Calculated properties

At the r2SCAN+rVV10 level, I-42d MgGeAs2(100) on P21/c Ba2TiO4(010) shows an ideal work of separation (W_sep) of 0.981 J/m2, a closest atomic contact across the interface of 1.81 Å and an interface dipole potential step ΔV of 2.03 eV.